Q: What does DLPNO-CCSD(T)/CBS//B3LYP-D4 plus ωB97M-V/SMD solvation give for the aqueous cleavage of the Si-H bond of Si(SiH3)(PH2)(OH)-H (a cluster model of silicon with phosphorus) by water (3 further explicit waters, in pure water, associative path) (remark: this method missed its lab check)?
A: The G(reactant complex) − G(separated reactants) at 25 °C is 14.7 kJ mol⁻¹, the Gibbs free energy of the intermediate (adduct) relative to the separated reactants at 25 °C is 92.1 kJ mol⁻¹, the free energy of the Si–H cleavage/H-transfer transition state TS2 at 25 °C relative to the reactants at infinite separation is 110.7 kJ mol⁻¹ and the ΔG of the product complex vs. separated reactants (25 °C) is -62.6 kJ mol⁻¹.

Task: estimate the PBE0-D3(BJ)/SMD//B3LYP-D4 result for the wet-etch step in which acid hydrolysis with H₃O⁺(aq) breaks the B-O bond of B(OH)₂-OSi(OH)₃ (model cluster for borosilicate glass) (no further explicit waters, etchant at 1 mol/L, associative path) (remark: this method missed its lab check; with so few waters the separated reactants lie too high, so the etchant seems too reactive).
Answer: G(reactant complex) − G(separated reactants) at 25 °C -18.8 kJ mol⁻¹, Gibbs energy of activation Δ‡G for TS1 measured from the isolated reactants (formation of the B-O bond, 25 °C) 68.4 kJ mol⁻¹, Gibbs free energy of the intermediate (adduct) relative to the separated reactants at 25 °C 50.0 kJ mol⁻¹ and ΔG of the product complex vs. separated reactants (25 °C) 7.5 kJ mol⁻¹

Q: What does ωB97M-V/SMD//B3LYP-D4 give for Si–Ge bond cleavage in SiH₂(OH)-GeH₃ (a cluster model of SiGe) by HF in aqueous solution (3 further explicit waters, etchant at 1 mol/L, associative path) (remark: this method missed its lab check)?
A: The G(reactant complex) − G(separated reactants) at 25 °C is 21.1 kJ mol⁻¹, the Gibbs free energy of the first intermediate (adduct) relative to the separated reactants at 25 °C is 55.0 kJ mol⁻¹, the Gibbs energy of the Si–Ge cleavage transition state (TS2) at 25 °C measured from the reactants at infinite separation is 59.9 kJ mol⁻¹, the ΔG(IM2) relative to isolated reactants (bond cleaved, new group on central atom, T = 25 °C) is 49.5 kJ mol⁻¹ and the ΔG of the product complex vs. separated reactants (25 °C) is -88.9 kJ mol⁻¹.

Q: What does ωB97M-V/C-PCM//B3LYP-D4 give for Ta–O bond scission in TaO(OH)₂-OTaO(OH)₂, a molecular model of Ta₂O₅, via acidic hydrolysis with H₃O⁺ in water (4 further explicit waters, etchant at 1 mol/L, hydrolysis) (remark: this method missed its lab check; includes the metal's uptake of water; the metal may hold too few waters; forms with a further bridge, which can be much lower, were left out)?
A: The G(reactant complex) − G(separated reactants) at 25 °C is -124.7 kJ mol⁻¹, the ΔG‡ (Ta–O cleavage, 25 °C, vs. separated reactants) is -29.1 kJ mol⁻¹ and the ΔG of the product complex vs. separated reactants (25 °C) is -49.5 kJ mol⁻¹.

Task: estimate the ωB97M-V/C-PCM//B3LYP-D4 result for the aqueous cleavage of the Si-N bond of Si(NH2)2F-NHSiH3 (a cluster model of silicon nitride) by F⁻ (no further explicit waters, etchant at 1 mol/L, associative path) (remark: this method missed its lab check; with so few waters the separated reactants lie too high, so the etchant seems too reactive).
Answer: G(reactant complex) − G(separated reactants) at 25 °C -4.0 kJ mol⁻¹, Gibbs energy of activation Δ‡G for TS1 measured from the isolated reactants (formation of the Si-F bond, 25 °C) 11.8 kJ mol⁻¹, Gibbs free energy of the intermediate (adduct) relative to the separated reactants at 25 °C -59.1 kJ mol⁻¹, Gibbs energy of the Si–N cleavage transition state (TS2) at 25 °C measured from the reactants at infinite separation 66.5 kJ mol⁻¹ and ΔG of the product complex vs. separated reactants (25 °C) 38.0 kJ mol⁻¹

Task: estimate the LC-ωPBE-D3(BJ)/SMD//B3LYP-D4 result for the aqueous reaction of water with the SiO₂ model cluster Si(OH)₃-OSiH₃ that breaks the Si–O bond (1 further explicit water, in pure water, associative path) (remark: this method missed its lab check).
Answer: G(reactant complex) − G(separated reactants) at 25 °C 15.9 kJ mol⁻¹, Gibbs energy of activation Δ‡G for TS1 measured from the isolated reactants (formation of the Si-O bond, 25 °C) 102.1 kJ mol⁻¹, Gibbs free energy of the intermediate (adduct) relative to the separated reactants at 25 °C 92.5 kJ mol⁻¹, Gibbs free energy of TS2 (Si–O bond cleavage with 2 H transfers) relative to the separated reactants at 25 °C 112.3 kJ mol⁻¹ and ΔG of the product complex vs. separated reactants (25 °C) 33.0 kJ mol⁻¹

Q: What does r²SCAN-D4/SMD//B3LYP-D4 give for the aqueous cleavage of the Si-Si bond of Si(OH)-Si across the dimer of a nine-atom cage cut from Si(100) and capped with H (a cluster model of silicon) by F⁻ (3 further explicit waters, etchant at 1 mol/L, associative path) (remark: this method missed its lab check)?
A: The G(reactant complex) − G(separated reactants) at 25 °C is 12.7 kJ mol⁻¹, the Gibbs energy of activation Δ‡G for TS1 measured from the isolated reactants (formation of the Si-F bond, 25 °C) is 69.5 kJ mol⁻¹, the Gibbs free energy of the first intermediate (adduct) relative to the separated reactants at 25 °C is 25.7 kJ mol⁻¹, the ΔG(separated reactants → TS2) for Si–Si bond cleavage at 25 °C is 37.2 kJ mol⁻¹, the ΔG(IM2) relative to isolated reactants (bond cleaved, new group on central atom, T = 25 °C) is 20.6 kJ mol⁻¹ and the ΔG(separated reactants → H-transfer TS3) at 25 °C is 20.5 kJ mol⁻¹.

Task: estimate the ωB97M-V/C-PCM//B3LYP-D4 result for the aqueous cleavage of the Si-O bond of SiF3-OSiH3 (a cluster model of SiO2) by HF with acetic acid (3 further explicit waters, etchant at 1 mol/L, its parts already together, associative path) (remark: this method missed its lab check).
Answer: G(reactant complex) − G(separated reactants) at 25 °C 30.8 kJ mol⁻¹, ΔG_TS1 referenced to the separate reactants (Si–F bond making and H transfer, T = 25 °C) 38.7 kJ mol⁻¹, Gibbs free energy of the first intermediate (adduct) relative to the separated reactants at 25 °C 18.3 kJ mol⁻¹, ΔG‡ of TS2 measured from the separated reactants at 25 °C (Si–O formation with 2 H transfers) 28.0 kJ mol⁻¹, ΔG(IM2) relative to isolated reactants (adduct, T = 25 °C) 2.9 kJ mol⁻¹ and free energy at 25 °C of the third activated complex (cleavage of the Si-O bond) with the separated reactants taken as zero 31.7 kJ mol⁻¹

Task: estimate the r²SCAN-D4/SMD//B3LYP-D4 result for the aqueous oxidation of the Si-Ge bond of SiHF2-GeH3 (a cluster model of SiGe) by H2O2 (3 further explicit waters, etchant at 1 mol/L, multistep oxidation) (remark: this method missed its lab check).
Answer: G(reactant complex) − G(separated reactants) at 25 °C 24.9 kJ mol⁻¹, ΔG_TS1 referenced to the separate reactants (Si–O bond making and H transfer, T = 25 °C) 19.2 kJ mol⁻¹, Gibbs free energy of the intermediate (adduct) relative to the separated reactants at 25 °C 18.1 kJ mol⁻¹, G(TS2) − G(separated reactants) at 25 °C (TS2: Ge–O formation, Si–Ge and O–O cleavage, H transfer) 16.8 kJ mol⁻¹ and ΔG of the product complex vs. separated reactants (25 °C) -445.7 kJ mol⁻¹

Q: What does r²SCAN-D4/SMD//B3LYP-D4 give for the aqueous cleavage of the Si-O bond of SiH(OSiH3)2-OSiH3 (a cluster model of hydrogen silsesquioxane) by F⁻ (3 further explicit waters, etchant at 1 mol/L, associative path) (remark: this method missed its lab check)?
A: The G(reactant complex) − G(separated reactants) at 25 °C is 37.9 kJ mol⁻¹, the Gibbs free energy of the intermediate (adduct) relative to the separated reactants at 25 °C is 26.1 kJ mol⁻¹, the Gibbs energy of the Si–O cleavage transition state (TS2) at 25 °C measured from the reactants at infinite separation is 61.3 kJ mol⁻¹ and the ΔG of the product complex vs. separated reactants (25 °C) is 31.9 kJ mol⁻¹.

Task: estimate the ωB97M-V/C-PCM//B3LYP-D4 result for the aqueous reaction of water with the SiGe model cluster GeF₃-SiH₃ that breaks the Ge–Si bond (3 further explicit waters, in pure water, associative path) (remark: this method missed its lab check).
Answer: G(reactant complex) − G(separated reactants) at 25 °C 5.8 kJ mol⁻¹, Gibbs free energy of the intermediate (adduct) relative to the separated reactants at 25 °C 9.5 kJ mol⁻¹, Gibbs free energy of TS2 (Ge–Si bond cleavage with 2 H transfers) relative to the separated reactants at 25 °C 193.1 kJ mol⁻¹ and ΔG of the product complex vs. separated reactants (25 °C) 8.7 kJ mol⁻¹

Q: What does ωB97M-V/SMD//B3LYP-D4 give for the aqueous cleavage of the B-O bond of B(OH)2-OSi(OH)3 (a cluster model of borosilicate glass) by water (helped by ethylenediamine) (3 further explicit waters, etchant at 1 mol/L, associative path) (remark: this method missed its lab check)?
A: The G(reactant complex) − G(separated reactants) at 25 °C is -0.2 kJ mol⁻¹, the Gibbs energy of activation Δ‡G for TS1 measured from the isolated reactants (formation of the B-O bond, 25 °C) is 34.9 kJ mol⁻¹, the Gibbs free energy of the first intermediate (adduct) relative to the separated reactants at 25 °C is 32.8 kJ mol⁻¹, the ΔG(IM2) relative to isolated reactants (adduct, T = 25 °C) is -16.3 kJ mol⁻¹, the free energy at 25 °C of the third activated complex (cleavage of the B-O bond) with the separated reactants taken as zero is 28.6 kJ mol⁻¹ and the ΔG of the product complex vs. separated reactants (25 °C) is -4.9 kJ mol⁻¹.

Q: What does PBE0-D3(BJ)/SMD//B3LYP-D4 give for the Zr(OH)₃-NH₂ + HF reaction in water (Zr–N cleavage, cluster model of an oxidized Zr nitride surface) (3 further explicit waters, etchant at 1 mol/L, a path on which the metal first binds the new group) (remark: this method missed its lab check; includes the metal's uptake of water; the metal may hold too few waters)?
A: The G(reactant complex) − G(separated reactants) at 25 °C is -96.0 kJ mol⁻¹, the Gibbs energy of activation Δ‡G for TS1 measured from the isolated reactants (formation of the Zr-F bond, 25 °C) is -53.7 kJ mol⁻¹, the G(intermediate) − G(separated reactants) at 25 °C (bond intact, new non-aqua ligand on the metal) is -127.3 kJ mol⁻¹, the Gibbs energy of the Zr–N cleavage transition state (TS2) at 25 °C measured from the reactants at infinite separation is -82.5 kJ mol⁻¹ and the ΔG of the product complex vs. separated reactants (25 °C) is -117.4 kJ mol⁻¹.

Q: What does PBE0-D3(BJ)/SMD//B3LYP-D4 give for Ge-Ge bond cleavage by HF in the germanium cluster model Ge(GeH₃)F₂-GeH₃ in water (3 further explicit waters, etchant at 1 mol/L, direct path with no adduct) (remark: this method missed its lab check)?
A: The G(reactant complex) − G(separated reactants) at 25 °C is 26.8 kJ mol⁻¹, the Gibbs free energy of the intermediate (bond cleaved, new group on the central atom) relative to the separated reactants at 25 °C is 140.9 kJ mol⁻¹, the ΔG(TS2, 2 H transfers) vs. separated reactants at 25 °C is 145.0 kJ mol⁻¹ and the ΔG of the product complex vs. separated reactants (25 °C) is 30.2 kJ mol⁻¹.

Task: estimate the PBE0-D3(BJ)/SMD//B3LYP-D4 result for hydrolysis of Si(OH)₂F–OSi(OH)₃ (a cluster mimicking SiO₂) at the Si–O bond promoted by H₃PO₄(aq) (3 further explicit waters, etchant at 1 mol/L, associative path) (remark: this method missed its lab check).
Answer: G(reactant complex) − G(separated reactants) at 25 °C 7.5 kJ mol⁻¹, Gibbs energy of activation Δ‡G for TS1 measured from the isolated reactants (formation of the Si-O bond, 25 °C) 41.1 kJ mol⁻¹, Gibbs free energy of the first intermediate (adduct) relative to the separated reactants at 25 °C 32.6 kJ mol⁻¹, ΔG(IM2) relative to isolated reactants (adduct, T = 25 °C) 44.6 kJ mol⁻¹ and ΔG of the product complex vs. separated reactants (25 °C) 11.0 kJ mol⁻¹

Q: What does LC-ωPBE-D3(BJ)/SMD//B3LYP-D4 give for the aqueous cleavage of the Ge-Si bond of Ge(SiH3)(OH)2-SiH3 (a cluster model of SiGe) by HF with HCl (3 further explicit waters, etchant at 1 mol/L, its parts already together, associative path) (remark: this method missed its lab check)?
A: The G(reactant complex) − G(separated reactants) at 25 °C is 8.5 kJ mol⁻¹, the ΔG_TS1 referenced to the separate reactants (Ge–F bond making and H transfer, T = 25 °C) is 25.9 kJ mol⁻¹, the Gibbs free energy of the intermediate (adduct) relative to the separated reactants at 25 °C is 4.6 kJ mol⁻¹, the relative Gibbs energy of TS2 (Ge-Si cleavage and H transfer, 25 °C, separated reactants = 0) is 161.4 kJ mol⁻¹ and the ΔG of the product complex vs. separated reactants (25 °C) is -17.8 kJ mol⁻¹.

Q: What does r²SCAN-D4/SMD//B3LYP-D4 give for the aqueous cleavage of the Si-O bond of Si(OH)3-OH by HF (3 further explicit waters, etchant at 1 mol/L, associative path) (remark: this method missed its lab check)?
A: The G(reactant complex) − G(separated reactants) at 25 °C is 10.9 kJ mol⁻¹, the Gibbs energy of activation Δ‡G for TS1 measured from the isolated reactants (formation of the Si-F bond, 25 °C) is 57.3 kJ mol⁻¹, the Gibbs free energy of the first intermediate (adduct) relative to the separated reactants at 25 °C is 25.2 kJ mol⁻¹, the ΔG(IM2) relative to isolated reactants (adduct, T = 25 °C) is 16.9 kJ mol⁻¹, the free energy at 25 °C of the third activated complex (cleavage of the Si-O bond) with the separated reactants taken as zero is 25.2 kJ mol⁻¹ and the ΔG of the product complex vs. separated reactants (25 °C) is -6.7 kJ mol⁻¹.

Task: estimate the ωB97M-V/SMD//B3LYP-D4 result for the aqueous cleavage of the B-O bond of [B(OH)2F-OSiH3]⁻ (a cluster model of borosilicate glass) by acid hydrolysis with H3O⁺ (3 further explicit waters, etchant at 1 mol/L, dissociative path) (remark: this method missed its lab check).
Answer: G(reactant complex) − G(separated reactants) at 25 °C -9.4 kJ mol⁻¹, Gibbs energy of the first transition state relative to the separated reactants (B-O breaks, 25 °C) 23.1 kJ/mol, ΔG(intermediate) vs. separated reactants (bond broken, site left vacant, 25 °C) 2.2 kJ mol⁻¹, Gibbs free energy change ΔG on going from the separated reactants to the second TS (B–O bond formation) at 25 °C 21.7 kJ mol⁻¹ and ΔG of the product complex vs. separated reactants (25 °C) 5.1 kJ mol⁻¹

Task: estimate the ωB97M-V/C-PCM//B3LYP-D4 result for the aqueous cleavage of the Si-H bond of SiHF2-H by F⁻ (3 further explicit waters, etchant at 1 mol/L, associative path) (remark: this method missed its lab check).
Answer: G(reactant complex) − G(separated reactants) at 25 °C 30.4 kJ mol⁻¹, Gibbs free energy of the intermediate (adduct) relative to the separated reactants at 25 °C -24.0 kJ mol⁻¹, Gibbs energy of the second transition state relative to the separated reactants (Si-O forms, Si-H breaks and 3 H transfers, 25 °C) 72.5 kJ/mol and ΔG of the product complex vs. separated reactants (25 °C) -121.2 kJ mol⁻¹

Task: estimate the PBE0-D3(BJ)/SMD//B3LYP-D4 result for the aqueous cleavage of the Si-O bond of Si(CH2SiH3)(OH)2-OSiH3 (a cluster model of a low-k film or a silane's monolayer) by water (3 further explicit waters, in pure water, associative path) (remark: this method missed its lab check).
Answer: G(reactant complex) − G(separated reactants) at 25 °C 8.4 kJ mol⁻¹, Gibbs free energy of the intermediate (adduct) relative to the separated reactants at 25 °C 96.1 kJ mol⁻¹ and ΔG of the product complex vs. separated reactants (25 °C) 21.9 kJ mol⁻¹

Q: What does ωB97M-V/C-PCM//B3LYP-D4 give for HF₂⁻ attack on a Si(GeH₃)₂(OH)-GeH₃ cluster representing SiGe with Si–Ge bond rupture in aqueous medium (3 further explicit waters, etchant at 1 mol/L, associative path) (remark: this method missed its lab check)?
A: The G(reactant complex) − G(separated reactants) at 25 °C is 23.5 kJ mol⁻¹, the first transition-state Gibbs energy referenced to infinitely separated reactants (silicon–fluorine bond formation and 2 hydrogen transfers, 25 °C) is 50.2 kJ mol⁻¹, the Gibbs free energy of the first intermediate (adduct) relative to the separated reactants at 25 °C is 33.1 kJ mol⁻¹, the Gibbs energy of the Si–Ge cleavage transition state (TS2) at 25 °C measured from the reactants at infinite separation is 52.0 kJ mol⁻¹, the relative free energy ΔG of the bond-cleaved intermediate Int3 bearing a new group on the centre at 25 °C (separated reactants taken as zero) is 62.9 kJ mol⁻¹ and the ΔG_TS4 relative to the sum of the isolated reactants (H transfer, T = 25 °C) is 63.6 kJ mol⁻¹.

Q: What does ωB97M-V/SMD//B3LYP-D4 give for HF₂⁻ attack on a Ge(SiH₃)₃-SiH₃ cluster representing SiGe with Ge–Si bond rupture in aqueous medium (3 further explicit waters, etchant at 1 mol/L, direct path with no adduct) (remark: this method missed its lab check)?
A: The G(reactant complex) − G(separated reactants) at 25 °C is 30.5 kJ mol⁻¹, the Gibbs energy of the transition state relative to the separated reactants (Si-F forms, Ge-F forms, Ge-Si breaks and H transfer, 25 °C) is 177.6 kJ/mol and the ΔG of the product complex vs. separated reactants (25 °C) is 34.3 kJ mol⁻¹.

Task: estimate the PBE0-D3(BJ)/SMD//B3LYP-D4 result for the splitting of SiH₂(GeH₃)-GeH₃ (model cluster for SiGe) at its Si–Ge bond by the HF₂⁻ anion together with the NH₄⁺ cation in aqueous medium (3 further explicit waters, etchant at 1 mol/L, its parts already together, associative path) (remark: this method missed its lab check).
Answer: G(reactant complex) − G(separated reactants) at 25 °C 25.2 kJ mol⁻¹, first transition-state Gibbs energy referenced to infinitely separated reactants (silicon–fluorine bond formation and 2 hydrogen transfers, 25 °C) 76.2 kJ mol⁻¹, Gibbs free energy of the first intermediate (adduct) relative to the separated reactants at 25 °C 61.7 kJ mol⁻¹, ΔG(IM2) relative to isolated reactants (bond cleaved, new group on central atom, T = 25 °C) 87.3 kJ mol⁻¹, relative free energy ΔG of the bond-cleaved intermediate Int3 bearing a new group on the centre at 25 °C (separated reactants taken as zero) 87.5 kJ mol⁻¹ and ΔG of the product complex vs. separated reactants (25 °C) -26.6 kJ mol⁻¹

Task: estimate the LC-ωPBE-D3(BJ)/SMD//B3LYP-D4 result for the breaking of the silicon-silicon bond in Si(SiH₃)₂(OH)-SiH₃ (a molecular model of silicon) by the HF₂⁻ ion in water (2 further explicit waters, etchant at 1 mol/L, associative path) (remark: this method missed its lab check).
Answer: G(reactant complex) − G(separated reactants) at 25 °C 19.2 kJ mol⁻¹, first transition-state Gibbs energy referenced to infinitely separated reactants (silicon–fluorine bond formation and 2 hydrogen transfers, 25 °C) 58.3 kJ mol⁻¹, Gibbs free energy of the first intermediate (adduct) relative to the separated reactants at 25 °C 37.2 kJ mol⁻¹, ΔG(separated reactants → TS2) for Si–Si bond cleavage at 25 °C 95.7 kJ mol⁻¹, ΔG(IM2) relative to isolated reactants (bond cleaved, new group on central atom, T = 25 °C) 88.1 kJ mol⁻¹ and ΔG of the product complex vs. separated reactants (25 °C) -75.3 kJ mol⁻¹

Q: What does PBE0-D3(BJ)/SMD//B3LYP-D4 give for the cleavage of the Si–N bond of the silicon nitride cluster model Si(NH₂)₃-NHSiF₃ by HF in aqueous solution (3 further explicit waters, etchant at 1 mol/L, associative path) (remark: this method missed its lab check)?
A: The G(reactant complex) − G(separated reactants) at 25 °C is 1.4 kJ mol⁻¹, the Gibbs energy of activation Δ‡G for TS1 measured from the isolated reactants (formation of the Si-F bond, 25 °C) is 20.4 kJ mol⁻¹, the Gibbs free energy of the first intermediate (adduct) relative to the separated reactants at 25 °C is -53.6 kJ mol⁻¹, the ΔG(IM2) relative to isolated reactants (adduct, T = 25 °C) is -18.7 kJ mol⁻¹, the G_rel of TS3 (Si–O formation + H transfer, 25 °C, zero at isolated reactants) is 34.3 kJ mol⁻¹ and the Gibbs energy of the third reaction intermediate (adduct) minus the summed Gibbs energies of the individual reactants at 25 °C is -57.4 kJ mol⁻¹.

Task: estimate the r²SCAN-D4/SMD//B3LYP-D4 result for aqueous-phase silicon–nitrogen bond hydrolysis assisted by H₃PO₄ in silicon nitride modeled as the Si(NHSiH₃)F₂-NHSiH₃ cluster (3 further explicit waters, etchant at 1 mol/L, associative path) (remark: this method missed its lab check).
Answer: G(reactant complex) − G(separated reactants) at 25 °C 22.1 kJ mol⁻¹, Gibbs energy of activation Δ‡G for TS1 measured from the isolated reactants (formation of the Si-O bond, 25 °C) 29.6 kJ mol⁻¹, Gibbs free energy of the first intermediate (adduct) relative to the separated reactants at 25 °C 19.8 kJ mol⁻¹, ΔG(TS2, 2 H transfers) vs. separated reactants at 25 °C 19.4 kJ mol⁻¹, ΔG(IM2) relative to isolated reactants (adduct, T = 25 °C) -1.7 kJ mol⁻¹ and ΔG(separated reactants → H-transfer TS3) at 25 °C 26.6 kJ mol⁻¹

Q: What does PBE0-D3(BJ)/SMD//B3LYP-D4 give for aqueous Si-O scission with F⁻ as the etching species (Si(OH)₃-OSi(OH)F₂ cluster for SiO₂) (3 further explicit waters, etchant at 1 mol/L, associative path) (remark: this method missed its lab check)?
A: The G(reactant complex) − G(separated reactants) at 25 °C is -14.9 kJ mol⁻¹, the Gibbs energy of activation Δ‡G for TS1 measured from the isolated reactants (formation of the Si-F bond, 25 °C) is 29.9 kJ mol⁻¹, the Gibbs free energy of the intermediate (adduct) relative to the separated reactants at 25 °C is 0.5 kJ mol⁻¹, the Gibbs energy of the Si–O cleavage transition state (TS2) at 25 °C measured from the reactants at infinite separation is 29.7 kJ mol⁻¹ and the ΔG of the product complex vs. separated reactants (25 °C) is -5.5 kJ mol⁻¹.

Q: What does ωB97M-V/C-PCM//B3LYP-D4 give for the H₃O⁺-assisted cleavage of the Si–N bond of Si(NH₂)₃-NH₂ (a Si3N4 model cluster) by HF in water (3 further explicit waters, etchant at 1 mol/L, its parts already together, associative path) (remark: this method missed its lab check)?
A: The G(reactant complex) − G(separated reactants) at 25 °C is -48.9 kJ mol⁻¹, the Gibbs energy of activation Δ‡G for TS1 measured from the isolated reactants (formation of the Si-O bond, 25 °C) is -41.4 kJ mol⁻¹, the Gibbs free energy of the first intermediate (adduct) relative to the separated reactants at 25 °C is -80.9 kJ mol⁻¹, the relative free energy of the second transition structure (H transfer) at 25 °C, with the sum of the isolated reactants set to zero is -65.0 kJ mol⁻¹, the ΔG(IM2) relative to isolated reactants (adduct, T = 25 °C) is -106.6 kJ mol⁻¹ and the Gibbs free energy of TS3 (2 H transfers) relative to the separated reactants at 25 °C is -92.2 kJ mol⁻¹.

Q: What does PBE0-D3(BJ)/SMD//B3LYP-D4 give for the aqueous cleavage of the Si-O bond of Si(OH)-O at a corner of the prism Si6O9, on the edge between its two triangles, whose other corners bear H (a cluster model of SiO2) by acid hydrolysis with H3O⁺ (3 further explicit waters, etchant at 1 mol/L, associative path) (remark: this method missed its lab check; probably too high, as the hydronium must stay beside the bond)?
A: The G(reactant complex) − G(separated reactants) at 25 °C is 28.4 kJ mol⁻¹, the Gibbs energy of activation Δ‡G for TS1 measured from the isolated reactants (formation of the Si-O bond, 25 °C) is 79.6 kJ mol⁻¹, the Gibbs free energy of the first intermediate (adduct) relative to the separated reactants at 25 °C is 78.0 kJ mol⁻¹, the relative free energy of the second transition structure (H transfer) at 25 °C, with the sum of the isolated reactants set to zero is 99.6 kJ mol⁻¹, the ΔG(IM2) relative to isolated reactants (adduct, T = 25 °C) is 100.6 kJ mol⁻¹ and the ΔG of the product complex vs. separated reactants (25 °C) is 36.6 kJ mol⁻¹.

Q: What does PBE0-D3(BJ)/SMD//B3LYP-D4 give for aqueous Ge-O scission with F⁻ as the etching species (GeH₂(SiH₃)-OH cluster for SiGe) (3 further explicit waters, etchant at 1 mol/L, associative path) (remark: this method missed its lab check)?
A: The G(reactant complex) − G(separated reactants) at 25 °C is 24.8 kJ mol⁻¹, the Gibbs free energy of the first intermediate (adduct) relative to the separated reactants at 25 °C is 48.0 kJ mol⁻¹, the relative free energy of the second transition structure (H transfer) at 25 °C, with the sum of the isolated reactants set to zero is 67.3 kJ mol⁻¹, the ΔG(IM2) relative to isolated reactants (adduct, T = 25 °C) is 66.3 kJ mol⁻¹ and the ΔG of the product complex vs. separated reactants (25 °C) is 48.5 kJ mol⁻¹.

Task: estimate the ωB97M-V/C-PCM//B3LYP-D4 result for HF₂⁻ attack on a Si(OH)₃-OSiH₃ cluster representing SiO₂ with Si–O bond rupture in aqueous medium (no further explicit waters, etchant at 1 mol/L, associative path) (remark: this method missed its lab check; with so few waters the separated reactants lie too high, so the etchant seems too reactive).
Answer: G(reactant complex) − G(separated reactants) at 25 °C -7.3 kJ mol⁻¹, Gibbs energy of activation Δ‡G for TS1 measured from the isolated reactants (formation of the Si-F bond, 25 °C) 26.8 kJ mol⁻¹, Gibbs free energy of the intermediate (adduct) relative to the separated reactants at 25 °C 13.9 kJ mol⁻¹, relative Gibbs energy of TS2 (Si-O cleavage and H transfer, 25 °C, separated reactants = 0) 31.1 kJ mol⁻¹ and ΔG of the product complex vs. separated reactants (25 °C) -9.7 kJ mol⁻¹

Q: What does ωB97M-V/SMD//B3LYP-D4 give for the aqueous cleavage of the Ge-Ge bond of Ge(GeH3)(OH)2-GeH3 (a cluster model of germanium) by HF with acetic acid (3 further explicit waters, etchant at 1 mol/L, its parts already together, associative path) (remark: this method missed its lab check)?
A: The G(reactant complex) − G(separated reactants) at 25 °C is 13.7 kJ mol⁻¹, the first transition-state Gibbs energy referenced to infinitely separated reactants (germanium–fluorine bond formation and 2 hydrogen transfers, 25 °C) is 54.4 kJ mol⁻¹, the Gibbs free energy of the first intermediate (adduct) relative to the separated reactants at 25 °C is 7.5 kJ mol⁻¹, the Gibbs free energy of TS2 (Ge–Ge cleavage and H transfer) relative to the separated reactants at 25 °C is 126.9 kJ mol⁻¹, the ΔG(IM2) relative to isolated reactants (bond cleaved, new group on central atom, T = 25 °C) is 120.9 kJ mol⁻¹ and the Gibbs free energy of TS3 (2 H transfers) relative to the separated reactants at 25 °C is 125.8 kJ mol⁻¹.